monoclinic hafnium oxide (space group P21/c), yttrium dopant on a hafnium site, q = 0, S = 1/2, approximately C1 symmetry; DD-PBE0 on HSE06 geometries (remark: a lower, rearranged state exists); sum of Hf atomic spin populations -0.04 electrons; sum of O atomic spin populations 1.04 electrons; sum of Y atomic spin populations -0.01 electrons